Computed values

Zr4C2PSe [P-6m2]; PBEsol; frequency of the lowest Γ-point optical mode (negative values denote imaginary frequencies): 108.1 1/cm
Y4N2STe2 [C2/m]; PET-MAD-S 1.6 (machine-learned potential); frequency of the lowest Γ-point optical mode (negative values denote imaginary frequencies): 66.94 1/cm